(001) tetragonal C2TaTi surface (space group P4/mmm), top layer TaC, then TiC by DFT (r2SCAN) -> work function Φ 3.51 eV
(10-11) rhombohedral Ba4O12Ru3Ti surface (space group R-3m), top layer Ba, then O by DFT (r2SCAN) -> work function Φ 3.05 eV
monoclinic Ca2O8Zr3 (space group C2/m), v_O, 4i, frac. coords. 0.4 0 0.57, growth conditions minimizing the defect's E_form by r2SCAN with HSE06 band edges (remark: further charges may be stable) -> defect formation energy of the +2 charge state for EF at the valence band edge -6.29 eV, defect formation energy of the +1 charge state for EF at the valence band edge -2.81 eV, defect formation energy of the 0 charge state for EF at the valence band edge 1.64 eV
(10-14) rhombohedral CdTe2Zn surface (space group R3m), top layer half a plane of CdZn, then Te by r2SCAN+rVV10 -> average surface energy 0.47 J m-2, directionally averaged mean tensile surface stress f 0.0 N/m
(021) orthorhombic Al5Co6Fe surface (space group Cmmm), top layer half a plane of Al, then Co, Al, Co, Al, Co and Fe by DFT (r2SCAN) -> work function Φ 4.35 eV
(010) monoclinic BaPdSn surface (space group P21/c), top layer BaSn, then Pd by DFT (r2SCAN) -> vertical relaxation of surface tin (negative towards the centre of the slab) -0.09 Å, vertical relaxation of surface barium (negative towards the centre of the slab) 0.03 Å
monoclinic CaF8In2 (space group C2/m), Ca_In by r2SCAN with HSE06 band edges (remark: further charges may be stable) -> unpaired electron number in the q = 0 state 1, unpaired electron number in the q = -1 state 0.00
(100) tetragonal Hf3Si2 surface (space group P4/mbm), top layer half a plane of Hf, then Si by DFT (r2SCAN) -> surface formation energy 2.32 J m-2
(110) cubic SeTe3Zn4 surface (space group P-43m), top layer Zn2TeSe, then Zn2Te2, from the bulk band edges by hybrid DFT (HSE06) -> electron affinity χ 3.61 eV
Ti3WIr2 (space group Cmmm), (110) surface, ending in half a plane of Ti over Ir, Ti and W by DFT (r2SCAN) -> surface formation energy 2.99 J m-2
(010) beta-rubidium oxalate surface, top layer RbO, then C by DFT (r2SCAN) -> offset of occupied surface levels above the VB edge 0.23 eV, mean of the two principal surface stresses (tension positive) 0.3 N/m
Na8GeAs4 (space group Fd-3m), Sb on Ge's site by hybrid DFT (HSE06) (remark: further charges may be stable) -> (+/0) CTL above the VBM 0.68 eV, donor ionization energy (+/0) 0.02 eV
(101) orthorhombic AgBa2Pt2 surface (space group Immm), top layer half a plane of Ag, then Ba by DFT (r2SCAN) -> work function Φ 2.33 eV
2H-molybdenum disulfide (space group P63/mmc), v_S-P_S by hybrid DFT (HSE06) -> μ_spin(q = 0) 1 μB, μ_spin(q = -1) 0 μB
TaxTi1−xB2 (x = 0.5) (space group P6/mmm), substitutionally disordered alloy by DFT (r2SCAN) -> V/N 8.8 Å³/atom
(131) monoclinic Ca6SeTe5 surface (space group C2/m), top layer Ca6SeTe5, then Ca6SeTe5, from the bulk band edges by hybrid DFT (HSE06) -> ionization potential 4.92 eV
ZrSnS3 (space group Pnma), Nb on Zr's site by r2SCAN+rVV10 with HSE06 band edges -> luminescence band width at 300 K for capture of a hole by the defect with charge 0 0.29 eV
Lu3AlO6 (space group Cmc21), O vacancy, site 8b at 0.16 0.02 0.27 by r2SCAN with HSE06 band edges (remark: further charges may be stable) -> unpaired electron number in the q = +2 state 0.00, unpaired electron number in the q = +1 state 1, unpaired electron number in the q = 0 state 0.00
α-quartz silica (space group P3221), C_O-C_O by hybrid DFT (HSE06) -> metastable (+/0) CTL above the VBM 2.00 eV, metastable donor ionization energy (+/0) 5.79 eV
(11-2) monoclinic B2Ba2CaO6 surface (space group C2/m), top layer O, then O and Ba, from the bulk band edges by hybrid DFT (HSE06) -> electron affinity χ -0.25 eV
rhombohedral Mg2SSe (space group R-3m), F_Se, growth conditions giving the lowest defect formation energy by r2SCAN with HSE06 band edges -> formation energy (EF = Eg/2) 0.31 eV
InGaZnO4 (space group P2/m), Mg on Zn's site next to a vacancy of Ga, an ordered alloy by DFT (r2SCAN) (remark: the host may rearrange around Mg_Zn–v_Ga(0)) -> metastable acceptor ionization energy (0/−) 0.49 eV
(100) orthorhombic CaIn4Ni surface (space group Cmcm), top layer CaIn4Ni, then CaIn4Ni by DFT (r2SCAN) -> vertical relaxation of surface nickel (negative towards the centre of the slab) -0.18 Å, vertical relaxation of surface calcium (negative towards the centre of the slab) -0.06 Å
trigonal Li3Sb2Sm (space group P-3m1), v_Sb^0, under antimony-rich conditions by DFT (r2SCAN) -> formation energy of the unrelaxed defect 3.74 eV